Q: What does BLYP give for TaNbO5 in Pmc21?
A: The hole mass (harmonic mean over directions) is 5.046 m_e and the energy of mixing from Ta2O5 and Nb2O5 in the Pbam structure is 1.619 meV/atom.

Task: estimate the GGA-PBEsol result for a (1 0 0)-oriented V₃P surface in I-4, no. 82 (slab thickness = 11.6 Å).
Answer: density of states within about 0.2 eV of the Fermi level 0.896 states/eV per atom

Q: What does GGA-PBEsol give for a carbon substitutional on boron in Mn₂B in I4/mcm, no. 140 (site fraction 1/8)?
A: The density of states within about 0.4 eV of the Fermi level is 0.987 states/eV per atom.

Q: What does r2SCAN+SOC give for a (1 1 0)-oriented InCuAgHf surface in F-43m, no. 216 (slab thickness = 11.5 Å) (remark: doubtful: it includes the strain energy of another functional's geometry)?
A: The surface energy is 1.3 J/m2.

Q: What does r²SCAN give for a (1 1 0)-oriented Au₈Cr surface in I4/mmm, no. 139 (slab thickness = 12.2 Å)?
A: The surface energy is 1.0 J/m2.

Task: estimate the optPBE-vdW result for Hf substituting for Zr in Sc2ZrAl6 in P6/mmm (1 in 6).
Answer: density of states within about 0.4 eV of the Fermi level 0.386 states/eV per atom

Task: estimate the HSE result for a neutral N vacancy (site 1 of 6) in GaAl7N8 in Amm2 (48-atom cell).
Answer: theoretical widest gap near the Fermi level 2.065 eV, theoretical gap between filled and empty levels 1.309 eV, net spin moment of the cell 1 μB and largest spin moment on one atom 0.086 μB

Q: What does PET-MAD-S 1.6 (machine-learned potential) give for W₃Ta₂C₅ in P-6m2, no. 187?
A: The bulk modulus is 291 GPa.

Q: What does r²SCAN give for a (1 0 0)-oriented Fe₂Na₂OSe₂ surface in I4/mmm, no. 139 (slab thickness = 10.0 Å)?
A: The surface energy is 0.7 J/m2.

Task: estimate the optPBE-vdW result for InSbGeTe₄ in R3m, no. 160.
Answer: formation energy -0.2 eV/atom

Task: estimate the r²SCAN result for Bi₂Pb₂AsPO₁₀ in P1, no. 1.
Answer: volume 16 Å³/atom

Task: estimate the HSE result for a mercury substitutional on silver in MnAgBr₃ in C2/m, no. 12 (dopant: Hg, 25%).
Answer: theoretical widest gap near the Fermi level 1.255 eV, theoretical gap between filled and empty levels 0.783 eV, net spin moment of the cell 19 μB and largest spin moment on one atom 4.557 μB